## monoclinic CaY2Se4 in P2/m, monoclinic
AFQMC on the volume (with the RPA's size correction and r²SCAN's curve) results
bulk modulus K calculated with AFQMC: 44.3 GPa
AFQMC equilibrium volume: 27.91 Å³/atom

## Ta4ZnB in P4/mcc
r²SCAN results
V/N: 15.0 Å³/atom

## monoclinic TlOH·H2O in P2_1/c, monoclinic
rev-vdW-DF2 results
ρ: 5.64 g/cm³
decomposition energy ΔEd (compound minus competing phases): -6 meV per atom

## rhombohedral Sc2GeTe4 in R-3m, rhombohedral
r²SCAN+rVV10 results
mass fraction released as Te in the first step: 19.0 %

## layered perovskite K2SrTa2O7, partner: Pd(001), face: (0 0 1)
r²SCAN results
W_adh with Pd(001) (DFT, r²SCAN): 0.18 J/m^2
wetting ratio Wad/2γ with Pd(001) (r²SCAN): 0.05
interfacial energy with Pd(001) (r2SCAN): 1.80 J/m^2

## SrV4O10 in P-1
r²SCAN+DMFT at 600 K, paramagnetic results
largest single-axis instantaneous local moment from dynamical mean-field theory: 1.58 μB
largest long-lived local moment along one axis in paramagnetic DMFT: 0.94 μB

## Ca2CdAs2 in Cm
G0W0 from r²SCAN (with r²SCAN's spin-orbit coupling added) results
calculated direct QP gap (G₀W₀+SOC): 1.60 eV
smallest vertical gap minus band gap by single-shot GW including spin-orbit effects: 0.00 eV

## tetragonal VRe2O9 in P4/ncc, tetragonal
r²SCAN+rVV10 results
net magnetization: 0.00 μB/atom

## orthorhombic MgCrVO4 in Imma, orthorhombic, double counting: following, kelvin: 600
r²SCAN+DMFT at 600 K, paramagnetic results
energy gap from paramagnetic DMFT: 1.2 eV
largest long-lived local moment along one axis in paramagnetic DMFT: 2.89 μB
largest single-axis instantaneous local moment from dynamical mean-field theory: 3.01 μB

## (0001)-oriented rhombohedral Hf6Zn7 surface in R-3m, rhombohedral
r²SCAN results
E_surf: 1.82 J/m^2

## monoclinic CaC5H2O4N2·H2O in P2_1/c, monoclinic
r²SCAN results
ρ: 2.12 g/cm³
decomposition energy ΔEd (compound minus competing phases): 120 meV per atom
energy of cohesion: 5.30 eV atom⁻¹

## hexagonal YGaO3 in P6_3cm, hexagonal
r²SCAN results
ρ: 5.58 g/cm³
decomposition energy ΔEd (compound minus competing phases): 38 meV per atom
energy of cohesion: 6.09 eV atom⁻¹

## Ni2Mn3O8 in C2/m
r²SCAN+U results
formation energy from the elements: -1.67 eV atom⁻¹

## hexagonal Ni2MnTe3 in P6_3/mmc, hexagonal
r²SCAN results
largest atomic magnetic moment: 4.22 μB
magnetic polarization J: 0.00 T
spin polarization ratio at the Fermi energy (absolute value): 0.00 %
lowest energy among non-FM spin configurations, referenced to FM: -44 meV per magnetic atom

## ErCuIn in P-62m
r²SCAN results
V/N: 20.3 Å³/atom

## Ca2BiMnO6 in P-1, (111) surface
r²SCAN results
ionization potential: 5.30 eV

## (11-20)-oriented hexagonal HfMoP surface in P-62m, hexagonal
r²SCAN+rVV10 results
E_surf: 2.93 J/m^2

## VBO4 in I-4
r²SCAN+rVV10 results
calculated band-gap energy: 3.34 eV

## rhombohedral Cu3Mn3S8 in R-3m, rhombohedral
PBEsol+DMFT at 600 K with a fixed double counting results
magnetic-ion contribution to the states at the poorer edge of the DMFT gap (0 if there is no gap or a wide band sets it): 0.00 %

## (1 1 0)-oriented cubic ScAu2In surface in Fm-3m, cubic
r²SCAN results
E_surf: 1.06 J/m^2

## orthorhombic BaTe2O6 in Cmcm, orthorhombic
r²SCAN+rVV10 results
V/N: 14.5 Å³/atom

## Mg2GeO4 in Fd-3m
r²SCANh results
formation energy from the elements: -2.58 eV atom⁻¹

## (1 0 -1)-oriented monoclinic TlSeS surface in C2, monoclinic
r²SCAN+rVV10 results
E_surf: 0.29 J/m^2

## Hg2SiSe2S2 in C2
r²SCAN+rVV10 results
formation energy from the elements: -0.41 eV atom⁻¹

## (3 1 -1)-oriented monoclinic Hf2NiGa3 surface in Cm, monoclinic, no spin
r²SCAN results
E_surf: 1.68 J/m^2

## monoclinic Al2Si2O7 in C2/c, monoclinic
DD-r²SCANH results
excess of the smallest direct bandgap over the fundamental bandgap at the DD-r2SCANH level: 0.00 eV

## CuFeO3 in R-3, element: Cu
PBEsol+U+V (U and V by linear response) results
maximum local magnetic moment (PBEsol+U+V): 3.78 μB

## tetragonal Ni2B (dinickel boride) in I4/mcm, tetragonal, (3 1 2) facet, no spin
r²SCAN results
electron work function: 5.10 eV

## hexagonal NiNb4S8 in P6_3/mmc, hexagonal
r²SCAN+rVV10 results
net magnetization: 0.13 μB/atom

## chalcopyrite magnesium germanium diarsenide
r²SCAN results
clamped-ion permittivity ε∞ computed with the r2SCAN functional: 9.93

## AlB2-type manganese diboride in P6/mmm, hexagonal
r²SCAN results
calculated band-gap energy: 0.00 eV
measured: band gap 0 eV (a metal, no gap)

## D019 WCo3 in P6_3/mmc, hexagonal
r²SCAN results
elastic shear modulus: 133 GPa
elastic modulus: 340 GPa